Task: estimate the r2SCAN result for SnCoRh<sub>2</sub> (No. 139).
Answer: Rh 4d orbital occupancy per atom 8.5, rhodium 4d band centre (filled states only, Fermi level at zero) -2.96 eV, Co 3d orbital occupancy per atom 7.6, cobalt 3d band centre (filled states only, Fermi level at zero) -2.54 eV, Sn 5s orbital occupancy per atom 1.3 and tin 5s band centre (filled states only, Fermi level at zero) -8.88 eV